- Ni9Pt2Sb (P4/mmm): r²SCAN Ni–Pt nearest-neighbor distance 2.54 Å, first-neighbor distance r(Ni–Ni) 2.55 Å, Ni–Sb nearest-neighbor distance 2.59 Å
- Ag-In-Sn compound AgIn6Sn (P-1): r²SCAN shear modulus μ 7.5 GPa, modulus of elasticity 21.2 GPa, Poisson's ratio σ 0.41, density 6.95 g cm⁻³, bulk modulus B 40.7 GPa, universal anisotropic index 2.9